Simulation summary

Compound & Symmetry & System & Theory & Remark & Largest spin moment on one atom [μB] \\
\hline
CoSrO$_6$At & P312 & neutral H interstitial, 27-atom host supercell & HSE06 hybrid DFT & doubtful: differences from other cells or methods may come from unequal k-meshes, smearings or other settings & 0.362 \\